P63/mmc Ti2AlN(0001) on C2/m Sb2AsS2(20-1) / r²SCAN+rVV10 (remark: this method failed a lab check: work of separation) / work of separation 3.33 J m⁻²